Compound, Space group, Functional, Magnetization M [Bohr magnetons per atom]
Ni₂Ga₃, "P3̄m1, No. 164", DFT-r2SCAN, 0.0
WC-type TaC, -, DFT-r2SCAN, 0.3